When the decomposition step of surface-bound cyclic C(CHC)CHCCHCHCH to cyclic C(CHC)CCCHCHCH plus adsorbed H on Ru(10-11) is calculated with rev-vdW-DF2, the C-H distance in the transition state (breaking bond) is 1.53 Å, the magnitude of the transition state's imaginary frequency (rigid slab) is 863 cm-1, the net Bader charge on the adsorbate in the transition state is -1.24 e and the zero-point correction to the forward barrier is -0.11 eV.